a free-standing (011) film of 8 cation layers cut from monoclinic (P21/c) ZrO2, with 1 × (O replaced by 2 F) on each face per 38 Å² cell by r2SCAN on r2SCAN+rVV10 geometries (remark: not checked against measurements) -> surface energy σ (mean of both faces, relative to the crystal and free HF and H2O at 0 K) 0.21 J m⁻², E_rel w.r.t. bulk monoclinic P21/c, HF(g) and H2O(g) at 0 K 62.9 meV per cation, oxygen-to-fluorine substitution energy of the bare film per O replaced by 2 F (reactant HF, byproduct H2O, negative if favorable) -3.259 eV, absolute difference in E_vac between the top and bottom surfaces 0.00 eV
gas-phase dissociative electron attachment e⁻ + OsMe2 → OsMe⁻ + CH3 by r2SCAN-D4//ωB97X-D3(BJ) (remark: not checked against measurements; a ground state's spin is unsure) -> 0 K thermochemical limit for the reaction 1.63 eV
asymmetrical tilt grain boundary Σ3 (110)/(114), rotation axis [1-10], in fcc Ag by r2SCAN + Landauer transport (remark: this method missed its lab check) -> specific resistance 0.0935 fΩ m², mean electron reflection probability for incidence from the (110) grain 9.53 %, mean electron reflection probability for incidence from the (114) grain 5.81 %, Landauer G/A 0.8206 ×10¹⁵ S/m²
amorphous SiO2 with 4.1 OH per 100 Å² of surface, reaction O-H* + CoCp2 → O-Co(C5H5)* + CpH (CoCp2 = bis(cyclopentadienyl)cobalt) at a full inhibitor layer of (dimethylamino)trimethylsilane (bound by SiMe3(NMe2) + H* → SiC3H9* + C2H7N; 2.8 per nm²), 1.45 nm² cell by optB88-vdW//r2SCAN+rVV10 (remark: not checked against measurements; a higher saddle may lie on the way; from a constrained structure, not a true saddle; one patch of a glass that a learned potential made; the slab has a lower form) -> saddle-point energy relative to the isolated reactants 2.16 eV, transition-state energy relative to the adsorbed state 2.87 eV, TS energy on the inhibited surface relative to that on the uninhibited surface, each at its best site 2.42 eV
rutile modification of TiO2, (101) film at +3% biaxial strain, space group P1 by GGA-PBEsol (remark: not checked against measurements) -> lowest optical phonon frequency ω(Γ) for the 24-atom cell with no LO-TO correction 33 cm-1, highest Γ-point optical phonon frequency (24-atom cell, without LO-TO splitting) 767 cm-1
amorphous Ga-Zn oxide (Ga:Zn = 2:1), H atom (neighbours Ga at 1.68 Å (which has 3 O), Ga at 1.94 Å (4 O); nearest O at 2.46 and 2.60 Å) at an O vacancy holding one H (charge -1; as H on metal; the missing O was bonded to 3 Ga; nearest metals Ga at 1.9 Å, Ga at 1.9 Å, Ga at 2.3 Å, Zn at 3.2 Å and Ga at 3.3 Å) by HSE06 on r2SCAN geometries (remark: such values missed their lab check, which had only other elements; a learned potential made the glass; metals trap two of the electrons, and in HSE06 such forms are almost never as stable as charge +1) -> quadrupolar coupling C_Q(²H) 0.059 MHz, electric-field-gradient (EFG) asymmetry η 0.20
gaseous CClBrI2, name: bromochlorodiiodomethane by ωB97M-V//ωB97X-D3(BJ) -> energy of the optimised, rearranged cation relative to the vertically ionised molecule -0.32 eV, ΔE_relax (anion, neutral geometry → anion geometry) -0.74 eV
cubic rhodium silicide RhSi in P2_13, interstitial Rh by PBEsol + defect scattering theory (remark: not checked against measurements; only the initial slope, as a whole at.% may add far less; another form has nearly the same energy) -> dilute-limit defect resistivity per at.% 334 μΩ cm per at.%
interstitial N at the metastable form of the Σ5 (310)[001] symmetric tilt grain boundary in θ-CuAl2, one solute atom per 0.91 nm² by RPBE (remark: not checked against measurements; a lower structure may exist) -> energy of the solute at its most stable segregation site minus that at an interstitial site in bulk CuAl2 -0.41 eV
reaction Cu(cyclo[CCHCHCHCH])(P(CH3)3)* → Cu(P(CH3)3)* + cyclo[CCHCHCHCH]* on Cu(111) by harmonic transition-state theory on r2SCAN+rVV10//rev-vdW-DF2 (remark: the same calculation in rev-vdW-DF2 missed its lab check on barriers) -> log10 of the rate constant of the forward reaction in s⁻¹ at 200 °C 3.9, log10 of the rate constant of the forward reaction in s⁻¹ at 300 °C 5.6, log10 of the rate constant of the forward reaction in s⁻¹ at 400 °C 6.8, lg(k_rev/s⁻¹) at 300 °C, site-normalised, unit coverages 13.1
am-InGaZnO4, O atom (bonded to 2 In and 1 Ga; 2.60 Å from the defect) at an O vacancy holding one H (charge +1; as H on metal; the missing O was bonded to 2 Ga and 1 Zn; nearest metals Ga at 1.8 Å, Zn at 2.0 Å, Ga at 2.8 Å, Zn at 3.2 Å and In at 3.3 Å) by r²SCAN (remark: not checked against measurements; a learned potential made the glass; without the cell's charged background, about 0.2 eV higher per unit of positive charge; with the core hole its sign may differ) -> O 1s BE shift (initial state only) vs. mean O BE of the defect-free film 0.55 eV, initial-state oxygen 1s core-electron binding energy minus that of the same atom without the defect 0.38 eV
pristine α-Al2O3(0001), ordered monolayer of the thiol C11H24S (R-SH → RS* + H*, R = undecyl, H* on a surface anion), 2.56 molecules per nm², 1 per cell by rev-vdW-DF2 (remark: this kind of calculation missed its lab check; such tilts were far too large) -> chain tilt with respect to the substrate normal 62 deg
zinc blende ZnTe, interstitial Ni by HSE (remark: a lower state may be missing; this method missed its lab check) -> highest stable charge state 1 e, lowest thermodynamically stable charge state 0.00 e
reaction NbCp(CO)4* → Nb(CO)4* + (Cp)* on Si-terminated NbSi2(10-12) by RPBE//rev-vdW-DF2 (remark: the barrier may be far too high, as the path may not begin at the reactant's lowest pose) -> saddle-point energy with respect to the gaseous reactant 1.65 eV
bare Re(0001), etch step CCl4(g) → CCl3 (on 2 Re) + Cl (on 3 Re), where the CCl3 is held only through its Cl, with no bond from its C to the surface (CCl4 breaking its C-Cl bond), 1.05 nm² cell by RPBE//r2SCAN+rVV10 (remark: not checked against measurements; a far lower form of the product probably exists) -> reverse barrier 0.88 eV
oxidation of the Ge–Si bond in the SiGe cluster model Ge(GeH3)(SiH3)(OH)-SiH3 by H2O2 in aqueous solution, 3 further explicit waters, etchant at 1 mol/L, multistep oxidation by ωB97M-V/SMD//B3LYP-D4 (remark: this method missed its lab check; the change with temperature is unreliable; ωB97M-V's barriers for Ge and SiGe are far above those from measured etch rates) -> maximum Gibbs energy rise from the reactants or any minimum to a later transition state at 80 °C 97.0 kJ mol⁻¹, lg(k/s⁻¹) per bond from Eyring theory at 80 °C and c(etchant) = 1 mol/L -1.5